{"compound": "Ga3P2Sb", "space_group": "P-4m2", "method": "DFT-HSE06", "density ρ [g/cm^3]": 4.727, "average nearest-neighbor distance [Å]": 2.449, "lattice parameter along the a axis [Å]": 4.025, "lattice parameter c [Å]": 17.04, "average of the 4 shortest interatomic distances from the Ga site [Å]": 2.466}
{"compound": "Lu2SbTe", "space_group": "R3m", "method": "DFT-r2SCAN", "density ρ [g/cm^3]": 8.856, "average nearest-neighbor distance [Å]": 2.995, "lattice parameter along the a axis [Å]": 4.196, "lattice parameter c [Å]": 22.11, "average of the 6 shortest interatomic distances from the Lu site [Å]": 3.046}